[r2SCAN meta-GGA] Hf hopping along the Rh/TiN coincidence interface (Rh(111) ∥ TiN(111), Ti-terminated), matched at 16:13 surface cells, rotated by 13.9°, TiN strained by -0.4% and -0.4% (remark: this method missed its lab check; an idealized interface; metastable, as the host can rebuild around the defect): excess energy of the Hf_Rh–V_Rh defect complex over the most favorable Hf state there = 1.25 eV